Computed values

At the r2SCAN+rVV10 level, KBr(100) (Fm-3m) with a Ru(0001) (P6_3/mmc) overlayer (remark: this method failed a lab check: work of separation) shows a work of separation W_sep of 0.51 J m⁻². According to r2SCAN+rVV10, MoO3(100) (Pnma) with a SrZnF4(001) (I4_1/a) overlayer has a work of separation W_sep of 0.54 J m⁻², a shortest interatomic distance across the interface of 2.69 Å and a dipole potential step across the interface of 0.27 eV. At the r2SCAN+rVV10 level, Pnnm RuP2(010) on R-3m Ba3P2O8(01-15) shows a work of separation W_sep of 0.78 J m⁻², a shortest interatomic distance across the interface of 1.73 Å and a dipole potential step across the interface of 2.41 eV. At the r2SCAN with HSE06 band edges level, a ScB12/c-BN(110) Schottky contact (remark: this method failed its lab check) shows an n-type barrier height of 2.52 eV and a p-type barrier height of 3.26 eV. At the DFT (r2SCAN) level, ErPt3 on Ga2AsSb(110) shows an interfacial energy of 0.34 J m⁻². At the r2SCAN+rVV10 with HSE06 band edges level, I4/mmm TiAl3(101) on Pnma P2O5(100) (remark: this method failed a lab check: a barrier's change between two metals on one substrate) shows an n-type barrier height of 0.52 eV and a p-type barrier height of 7.09 eV. According to r2SCAN+rVV10, CaIr2P2(10-10) (P3_221) with a ZrO2(101) (P4_2/nmc) overlayer has a work of separation W_sep of 1.13 J m⁻², a shortest interatomic distance across the interface of 2.08 Å and a dipole potential step across the interface of 0.34 eV. At the r2SCAN+rVV10 level, Fm-3m GeTe(100) on P63/mmc CuAlO2(10-10) shows a work of separation W_sep of 0.50 J m⁻², a shortest interatomic distance across the interface of 2.65 Å and a dipole potential step across the interface of -0.08 eV. According to HSE06 + spin-orbit coupling, the junction between In0.75Ga0.25As0.4375P0.5625 and InP, coherently strained to (001)-oriented InP has a conduction band offset ΔE_c (positive if lower in In0.75Ga0.25As0.4375P0.5625) of 0.156 eV, a valence band offset ΔE_v (positive if lower in InP) of 0.229 eV, a computed band gap E_g of In0.75Ga0.25As0.4375P0.5625 of 0.999 eV and a computed band gap E_g of InP of 1.384 eV. At the r2SCAN+rVV10 level, In(101)/La-terminated La2SiO5(010) (remark: this method failed a lab check: a work of adhesion's change between two substrates) shows a work of separation W_sep of 0.67 J m⁻², a work of adhesion (capped at twice the metal surface energy) of 0.67 J m⁻² and a wetting angle θ of 73 °. At the a dielectric-dependent hybrid + spin-orbit coupling level, PbSnO3/PbZrO3 on NdScO3(001) shows a valence band offset ΔE_v (positive if lower in PbZrO3) of -0.297 eV, a computed band gap E_g of PbSnO3 of 3.064 eV and a computed band gap E_g of PbZrO3 of 3.316 eV. At the r2SCAN+rVV10 level, Pb2O3(10-2) (P2_1/c) with a Ti3Al(10-10) (P6_3/mmc) overlayer shows a shortest interatomic distance across the interface of 1.79 Å and a dipole potential step across the interface of -0.80 eV. According to r2SCAN+rVV10, CsAgO(110) (I4/m) with a NbTe4(110) (P4/mcc) overlayer has a shortest interatomic distance across the interface of 3.38 Å and a dipole potential step across the interface of 1.30 eV. According to r2SCAN+rVV10, FePt(001) (P4/mmm) with a TiN(100) (Fm-3m) overlayer has a work of separation W_sep of 2.58 J m⁻², a shortest interatomic distance across the interface of 1.94 Å and a ΔΦ (TiN relative to FePt) of -1.70 eV. According to a dielectric-dependent hybrid + spin-orbit coupling, the junction between PbSn0.25Ti0.75O3 and KTaO3, coherently strained to (001)-oriented GdScO3 (remark: this method failed a lab check: barrier for electrons) has a conduction band offset ΔE_c (positive if lower in PbSn0.25Ti0.75O3) of 0.180 eV. According to r2SCAN+rVV10, Sn(100)/Sr-terminated SrHfO3(101) (remark: this method failed a lab check: a work of adhesion's change between two substrates) has a work of separation W_sep of 0.81 J m⁻², a work of adhesion (capped at twice the metal surface energy) of 0.81 J m⁻² and a wetting angle θ of 68 °. At the DFT (r2SCAN) level, Br as an interstitial at the interface of Ge on Si(110) (0.8×10¹⁴ per cm²) (remark: another sort of site lies lower) shows a dopant segregation energy (interface minus Si bulk) of -0.35 eV and a dopant segregation energy (interface minus Ge bulk) of 0.00 eV. According to r2SCAN+rVV10, BaMg2P2(10-11) (P-3m1) with a NiSi(001) (Pnma) overlayer has a shortest interatomic distance across the interface of 2.38 Å and a dipole potential step across the interface of 2.32 eV. At the r2SCAN+rVV10 level, 1L MoTe2 contacted by TaS2 shows a work per unit area to rigidly separate the interface of 0.350 J m⁻², a height of the monolayer above the substrate surface of 3.456 Å, a contact work function of 6.090 eV and a change in vacuum level upon adsorption of the 2D material of -0.982 eV. At the r2SCAN+rVV10 with HSE06 band edges level, VS4(010) (C2/c) contacted by CoSi2(110) (Fm-3m) (remark: this method failed a lab check: a barrier's change between two metals on one substrate) shows an n-type barrier height of 1.10 eV and a p-type barrier height of 0.46 eV. According to r2SCAN+rVV10 with HSE06 band edges, a LaYO3(100) (Pnma)/TiPtGe(110) (F-43m) junction has a valence band offset ΔE_v (positive if lower in TiPtGe) of -3.17 eV and a conduction band offset ΔE_c (positive if lower in TiPtGe) of 1.68 eV. According to r2SCAN+rVV10, TaSe3(001) (P2_1/m) with a Cr(110) (Im-3m) overlayer has a work of separation W_sep of 2.26 J m⁻², a shortest interatomic distance across the interface of 2.41 Å and a ΔΦ (Cr relative to TaSe3) of -0.58 eV. According to DFT (r2SCAN), CdSi3 on an Al2O3 substrate (remark: a learned potential made the glass) has an electrode work function (WF) after interface cleavage of 4.378 eV and an unrelaxed W_ad of 1.112 J m⁻². At the r2SCAN+rVV10 with HSE06 band edges level, CdSiAs2(101) (I-42d) contacted by TiRe(100) (Pm-3m) (remark: this method failed a lab check: a barrier's change between two metals on one substrate) shows an n-type barrier height of 0.75 eV and a p-type barrier height of 0.70 eV.